r2SCAN+rVV10, from the Fermi surface gives NaTh2S6 in Pmm2 a mean free-carrier plasma frequency ωpl of 2.70 eV.
r2SCAN, from the Fermi surface predicts that YMgSn in Pnma, No. 62 has a mean free-carrier plasma frequency ωpl of 2.70 eV.
r2SCAN+rVV10, from the Fermi surface gives PdTh2Te6 in C2/m, No. 12 a mean free-carrier plasma frequency ωpl of 2.49 eV.
r2SCAN+rVV10, from the Fermi surface gives Li3Y4Ir2I6 in Pm, No. 6 a mean free-carrier plasma frequency ωpl of 2.06 eV.